Computed values

According to r²SCAN+rVV10, La$_{2}$ZnBi$_{4}$ (space group P$\bar{4}$m2) has an abs(C$_{Q}$) for Zn of 4.29 MHz and a position of the highest-frequency peak in the zinc NQR spectrum of 1.29 MHz. At the r2SCAN level, Ca2MgZn3Al4 (space group P-4m2) shows an interband part of Im ε(ω) at a photon energy of 0.5 eV of 28, an interband part of Im ε(ω) at a photon energy of 0.75 eV of 27, an interband part of Im ε(ω) at a photon energy of 1 eV of 26, an interband part of Im ε(ω) at a photon energy of 1.25 eV of 17, an interband part of Im ε(ω) at a photon energy of 1.5 eV of 18 and an interband part of Im ε(ω) at a photon energy of 2 eV of 23. According to r2SCAN, TiTa$_{2}$Nb (space group P4/mmm) has a total magnetic moment per atom of 0.00 Bohr magnetons per atom. According to r2SCAN, Mn$_{2}$Fe$_{4}$GeSi (space group P$\bar{4}$m2) has a 3d-projected local density of states at the Fermi level per eV per manganese atom of 0.78, a 3d-projected local density of states at the Fermi level per eV per iron atom of 0.54, a 4s-projected local density of states at the Fermi level per eV per germanium atom of 0.039, a 4p-projected local density of states at the Fermi level per eV per germanium atom of 0.26 and a 3p-projected local density of states at the Fermi level per eV per silicon atom of 0.25. At the r2SCAN level, BiTaO4 (space group I41/a) shows a V$_{zz}$(Bi) of -0.32 ×10²¹ V/m², an EFG asymmetry (Bi) of 0.00, an abs(C$_{Q}$) for Bi of 3.26 MHz, a position of the highest-frequency peak in the bismuth NQR spectrum of 0.543 MHz, a V$_{zz}$(Ta) of 17.6 ×10²¹ V/m² and an EFG asymmetry (Ta) of 0.00. At the r2SCAN level, Pd8PtSb2 (space group C2/m) shows a V$_{zz}$(Sb) of 9.22 ×10²¹ V/m², an EFG asymmetry (Sb) of 0.87, an abs(C$_{Q}$) for Sb of 121 MHz and a position of the highest-frequency peak in the antimony NQR spectrum of 32.7 MHz. At the r2SCAN level, Y$_{6}$Ru$_{5}$Cu (space group Immm) shows an interband part of Im ε(ω) at a photon energy of 3 eV of 9.9 and an interband part of Im ε(ω) at a photon energy of 5 eV of 9.3. At the r2SCAN level, Ca$_{5}$Zn$_{4}$Ge (space group P4/mmm) shows an electronic density of states at the Fermi level N(E$_{F}$) of 0.59 per eV per atom. At the r2SCAN level, Hf$_{2}$TiIn$_{3}$ (space group Cmmm) shows a 11 component of the elastic stiffness tensor in Voigt notation of 156 GPa, a 12 component of the elastic stiffness tensor in Voigt notation of 81.6 GPa, a 13 component of the elastic stiffness tensor in Voigt notation of 68.7 GPa, a 22 component of the elastic stiffness tensor in Voigt notation of 156 GPa, a 23 component of the elastic stiffness tensor in Voigt notation of 70.9 GPa and a 33 component of the elastic stiffness tensor in Voigt notation of 160 GPa. According to r2SCAN, Ca2MgIn3 (space group Fmmm) has a volume-normalised absorption cross-section of a small spherical particle in water over 400–700 nm of 20 μm²/μm³ and a volume-normalised absorption cross-section of a small spherical particle in water over 700–1350 nm of 4.2 μm²/μm³. According to r²SCAN+U, Bi$_{2}$FeTiO$_{6}$ (space group P2$_{1}$/c) has an E$_{f}$ of -1.96 eV per atom. At the r2SCAN level, Ca$_{4}$PdAg (space group C2/c) shows a reflectivity at 450 nm of 53 %, a reflectivity at 550 nm of 73 %, a reflectivity at 633 nm of 74 % and a reflectivity at 650 nm of 75 %. According to r2SCAN, GdRh$_{3}$C (space group Pm$\bar{3}$m) has a 11 component of the elastic stiffness tensor in Voigt notation of 312 GPa, a 12 component of the elastic stiffness tensor in Voigt notation of 159 GPa and a 44 component of the elastic stiffness tensor in Voigt notation of 74.4 GPa. At the r2SCAN level, La6Ru2Ir (space group C2/m) shows a magnetisation μ$_{0M}$ of 0.022 T and a spin polarization at the Fermi level of 2 %. According to r2SCAN, Nb$_{2}$V$_{3}$As$_{2}$ (space group C2/m) has a 11 component of the elastic stiffness tensor in Voigt notation of 292 GPa, a 12 component of the elastic stiffness tensor in Voigt notation of 143 GPa, a 13 component of the elastic stiffness tensor in Voigt notation of 124 GPa, a 22 component of the elastic stiffness tensor in Voigt notation of 278 GPa, a 23 component of the elastic stiffness tensor in Voigt notation of 158 GPa and a 33 component of the elastic stiffness tensor in Voigt notation of 252 GPa. At the r2SCAN level, CaScIn (space group P63/mmc) shows an average Bader volume per Ca atom of 15.5 Å3, an average Bader volume per Sc atom of 16.4 Å3 and an average Bader volume per In atom of 47.8 Å3. According to r²SCAN+rVV10, K$_{4}$La$_{3}$NpTe$_{8}$ (space group R$\bar{3}$m) has a m(Np) of 3.84 μB. At the r2SCAN level, Mg$_{3}$Pd$_{2}$Ga (space group P4/mmm) shows an atomic volume of 16.5 Å^3/atom. At the r2SCAN level, ZrNb2N (space group P4/nmm) shows a bandwidth of hyperbolic dispersion of 0.00 eV and a mean imaginary dielectric constant ε₂ due to interband transitions at wavelengths of 800 to 2500 nm of 51. At the r²SCAN+rVV10 level, Sr$_{3}$AuI$_{3}$ (space group P2$_{1}$/m) shows a per-atom electron population of the occupied Au(5d) states of 9.9, an E$_{F}$-referenced center of mass of the occupied Au 5d partial DOS of -4.91 eV, a per-atom electron population of the occupied I(5p) states of 5.7 and an E$_{F}$-referenced center of mass of the occupied I 5p partial DOS of -4.41 eV. According to r2SCAN, VCrCoIr (space group Pmmm) has a V$_{zz}$(V) of -1.47 ×10²¹ V/m², an EFG asymmetry (V) of 0.62, an abs(C$_{Q}$) for V of 1.85 MHz, a position of the highest-frequency peak in the vanadium NQR spectrum of 0.380 MHz, a V$_{zz}$(Cr) of -2.17 ×10²¹ V/m² and an EFG asymmetry (Cr) of 0.94. At the r2SCAN level, K$_{2}$Tc$_{3}$S$_{6}$ (space group C2/c) shows an E$_{f}$ of -1.01 eV per atom. At the r²SCAN+rVV10 shifted to the HSE06 gap level, (O$_{2}$)Bi$_{2}$F$_{6}$ (space group Cmce) shows a long-wavelength index of refraction of 1.69, an ε$_{∞}$ of 2.87, an optical constant n at 589 nm of 1.72, a birefringence in the long-wavelength limit of 0.099, a birefringence value (Δn) at λ = 589 nm of 0.106 and an Abbe number V$_{d}$ of 33. According to r2SCAN, BaNiGe3 (space group I4mm) has a per-atom electron population of the occupied Ba(5p) states of 5.9, an E$_{F}$-referenced center of mass of the occupied Ba 5p partial DOS of -13.26 eV, a per-atom electron population of the occupied Ni(3d) states of 8.9, an E$_{F}$-referenced center of mass of the occupied Ni 3d partial DOS of -1.89 eV, a per-atom electron population of the occupied Ge(4s) states of 1.6 and an E$_{F}$-referenced center of mass of the occupied Ge 4s partial DOS of -8.21 eV. At the r2SCAN level, Sr$_{2}$Ir$_{3}$CuGe$_{4}$ (space group P$\bar{4}$m2) shows a per-atom electron population of the occupied Ge(4p) states of 3.0 and an E$_{F}$-referenced center of mass of the occupied Ge 4p partial DOS of -3.66 eV. According to r2SCAN, ScTaCo$_{4}$ (space group F$\bar{4}$3m) has a calculated band gap including spin-orbit coupling of 0.00 eV. According to r2SCAN, HfZrSnC (space group P6$_{3}$mc) has an electronic density of states at the Fermi level N(E$_{F}$) of 0.39 per eV per atom. According to r²SCAN+rVV10, NbSeI (space group R3m) has a K/μ of 1.63, a longitudinal wave velocity of 3.66 km/s, a S-wave velocity V$_{S}$ of 2.12 km/s, an average sound velocity of 2.36 km/s, a Θ$_{D}$ of 235 K and a minimum lattice thermal conductivity κ$_{min}$ of 0.49 W m⁻¹ K⁻¹. At the r2SCAN level, NbNiP (space group Pnma) shows a L* (CIELAB colour) of 76, an a* of 1, a b* coordinate in CIELAB colour space of 0.00 and a colour coordinate C* (CIELAB) of 1. At the r2SCAN level, Ca$_{2}$Ni$_{3}$CuAs$_{4}$ (space group P$\bar{4}$m2) shows a plasma energy ħω_p of 4.03 eV, a Fermi velocity v$_{F}$ (rms) of 5.41 ×10⁵ m/s, a ρ·λ of 17.3 ×10⁻¹⁶ Ω m², a lowest free-carrier plasma energy of 3.20 eV, a maximum Drude plasma frequency of 4.38 eV and a ρλ along the most favorable axis of 14.5 ×10⁻¹⁶ Ω m². At the r2SCAN level, YHfCoAs$_{2}$ (space group P6$_{3}$mc) shows a m* of holes parallel to the (001) plane of 0.43 m₀ and an effective mass of holes in the c direction of 0.46 m₀. According to r²SCAN+rVV10, As2Te (space group P-3m1) has an average net Bader charge per As atom of 0.05 e and an average net Bader charge per Te atom of -0.10 e.